DFT results

Task: estimate the HSE06 hybrid DFT result for a substitutional magnesium impurity at the indium site in cubic Cu₂In (Fd-3m) (1 in 8) (remark: doubtful).
Answer: density of electronic states g(E) within roughly 0.4 eV on either side of the Fermi level 0.294 states/eV per atom

Q: What does DFT (PBEsol) give for the triclinic ScSeS (100) surface (P-1) (14.9 Å film)?
A: The EA is 4.14 eV.

Q: What does r2SCAN meta-GGA give for the orthorhombic MnFe₇ (010) surface (Cmmm) (3.9 Å film) (remark: doubtful)?
A: The specific surface energy is 2.38 J/m².

Task: estimate the PET-OMat-S (machine-learned potential) result for monoclinic K₂SrZn₂S₄ (C2/m) (remark: without LO-TO splitting).
Answer: top zone-centre optical mode 313 cm⁻¹

Q: What does DFT (PBEsol) give for a neutral hydrogen interstitial in tetragonal MnRh₅Se₈ (I-4m2) (28-atom cell, from the pure elements)?
A: The formation energy E_f is -0.41 eV.

Task: estimate the rev-vdW-DF2 result for an isolated sheet of hexagonal SnAsSe₃ (P6₃mc) (2 layers).
Answer: density of electronic states g(E) within roughly 0.2 eV on either side of the Fermi level 0.535 states/eV per atom

Task: estimate the HSE06 hybrid DFT result for the orthorhombic La₂In (001) surface (Pnma) (4.9 Å film).
Answer: electron work function 3.18 eV

Task: estimate the mBEEF result for tetragonal La₂PdCu₃Al₄ (P-4m2).
Answer: density of electronic states g(E) within roughly 0.4 eV on either side of the Fermi level 0.640 states/eV per atom

Q: What does HSE06 hybrid DFT give for a substitutional sulfur impurity at the nitrogen site in tetragonal Ba₃NiN₂O (P4/mmm) (1 in 8) (remark: doubtful: the cells may be in different spin or electronic states, so their differences needn't come from the stated change)?
A: The calculated largest spacing between adjacent energy levels near the Fermi level is 1.042 eV, the calculated E_LUMO − E_HOMO is 1.042 eV and the net μ_spin per cell is 5 μB.

Task: estimate the vdW-DF-cx result for Ti3V3Pt2 (R32).
Answer: mean atomic volume 14.5 Å³/atom

Task: estimate the HSE12s result for neutral gold on the silver site in tetragonal AuAg₂Sn (P4/mmm) (32-atom cell).
Answer: density of electronic states g(E) within roughly 0.4 eV on either side of the Fermi level 0.256 states/eV per atom

Q: What does HISS give for a thin film exposing the (001) face of Co₅Ni₂ (about 11 Å thick ({210} on the underlying cubic axes), with Ru for the outermost Co)?
A: The calculated E_gap is 0.00 eV.

Q: What does r2SCAN meta-GGA give for the (101) surface of Hf2Ge (I4/mcm) (10.2 Å film)?
A: The electron work function is 3.51 eV.

Task: estimate the PET-OMAD-S (machine-learned potential) result for a substitutional silver impurity at the magnesium site in trigonal SrMgCu₂Si₂ (P-3m1) (1 in 4).
Answer: energy of substitution 0.65 eV

Task: estimate the SevenNet-l3i5 (machine-learned potential) result for tetragonal Ba₂LaRuS₂O₄ (I4/mmm) (remark: not the ground state; doubtful: the cell and its end members may not have kept one structure).
Answer: mixing enthalpy with respect to Fm-3m Ba₂LaRuO₆ and Fm-3m Ba₂LaRuS₆ 123.4 meV per atom

Task: estimate the HSE06 hybrid DFT result for Ga substituting for In in HgInPSe (R3m) (25% Ga).
Answer: lattice parameter a 4.186 Å, lattice parameter c 20.98 Å, mean dopant–neighbour distance over the 4 closest atoms 2.448 Å and lattice volume change on a per-atom basis -2.934 %